DFT results

When Bi5S7 [No. 12] is calculated with r²SCAN+rVV10, the colour CIELAB (L*) is 71, the colour CIELAB (a*) is -1, the colour CIELAB (b*) is -7 and the colour CIELAB (C*) is 7.
When Ti2Ni9Cu [P4/mmm] is calculated with r²SCAN, the interband ε2 (0.5 eV) is 47, the interband ε2 (0.75 eV) is 35, the interband ε2 (1 eV) is 40, the interband ε2 (1.25 eV) is 58, the interband ε2 (1.5 eV) is 61 and the interband ε2 (2 eV) is 32.